α-cristobalite SiO2(101) with 4.9 single silanols per nm², N atom (in NH; bonded to H, and to O of the surface; accepting an H bond from O) of reacted atomic N (turned into NH (with H from the slab, on O)), coverage 0.61 per nm² by r2SCAN on r2SCAN+rVV10 geometries (remark: other products may be lower) -> Bader charge of N (ground state) -0.24 e, local spin moment of N (ground state) 0.56 μB